formula, symmetry, case, theory, remark, result
4H-SiC, P63mc, "B on Si's site next to Ga on Si's site, in its lowest form at each charge", HSE06, the pair may not be bound; not checked against measurements, "change in formation energy at a hydrostatic volume change of -1.5% (charge -2, Fermi level at the valence band top) -34 meV; change in formation energy at a hydrostatic volume change of +1.5% (charge -2, Fermi level at the valence band top) 29 meV; change in formation energy at -2% biaxial strain in the (001) plane (charge -2, Fermi level at the valence band top) -260 meV; change in formation energy at +2% biaxial strain in the (001) plane (charge -2, Fermi level at the valence band top) -133 meV; change in formation energy at -1% strain under uniaxial stress along [100] in the most favourable orientation (charge -2, Fermi level at the valence band top) -159 meV; change in formation energy at +1% strain under uniaxial stress along [100] in the most favourable orientation (charge -2, Fermi level at the valence band top) -66 meV"
rutile germanium oxide, -, "Al substituting for Ge neighboring Sb substituting for Ge (AlGe–SbGe), in its lowest form at each charge", HSE06, not checked against measurements, change in formation energy at a hydrostatic volume change of -1.5% (charge 0) 131 meV; change in formation energy at a hydrostatic volume change of +1.5% (charge 0) -125 meV; change in formation energy at -2% biaxial strain in the (001) plane (charge 0) 205 meV; change in formation energy at +2% biaxial strain in the (001) plane (charge 0) -153 meV; change in formation energy at -1% strain under uniaxial stress along [100] (charge 0) 24 meV; change in formation energy at +1% strain under uniaxial stress along [100] (charge 0) -25 meV